When Y₂HfCo (space group Pnma) is calculated with r2SCAN, the average Bader volume per Y atom is 18.7 Å³, the average Bader volume per Hf atom is 29.3 Å³ and the average Bader volume per Co atom is 27.7 Å³.
We ran r2SCAN on La₂IrGa₃ (space group Cm) and found that its average Bader volume per La atom is 23.0 Å³, its average Bader volume per Ir atom is 26.8 Å³ and its average Bader volume per Ga atom is 20.8 Å³.
We ran r2SCAN on Fe₂Co₅SiB₂ (space group P4/mbm) and found that its average Bader volume per Fe atom is 10.1 Å³, its average Bader volume per Co atom is 10.5 Å³, its average Bader volume per Si atom is 10.7 Å³ and its average Bader volume per B atom is 7.3 Å³.
When KNi₃(PO₄)(P₂O₇) (space group P2₁/c) is calculated with r²SCAN+U, the average Bader volume per K atom is 17.8 Å³, the average Bader volume per Ni atom is 8.9 Å³, the average Bader volume per P atom is 2.9 Å³ and the average Bader volume per O atom is 13.5 Å³.
When Na3TbEr2O6 (space group C2/m) is calculated with r2SCAN, the average Bader volume per Na atom is 8.4 Å³, the average Bader volume per Tb atom is 13.9 Å³, the average Bader volume per Er atom is 12.7 Å³ and the average Bader volume per O atom is 16.4 Å³.
When Sr₂Pd₃AlGe₄ (space group P4̄m2) is calculated with r2SCAN, the average Bader volume per Sr atom is 18.1 Å³, the average Bader volume per Pd atom is 21.9 Å³, the average Bader volume per Al atom is 10.4 Å³ and the average Bader volume per Ge atom is 21.7 Å³.
We ran r²SCAN+rVV10 on La₄AlSbN (space group Cmcm) and found that its average Bader volume per La atom is 25.5 Å³, its average Bader volume per Al atom is 42.2 Å³, its average Bader volume per Sb atom is 45.1 Å³ and its average Bader volume per N atom is 14.9 Å³.
We ran r2SCAN on Sr₂SeF₂ (space group I4/mmm) and found that its average Bader volume per Sr atom is 17.6 Å³, its average Bader volume per Se atom is 39.5 Å³ and its average Bader volume per F atom is 14.2 Å³.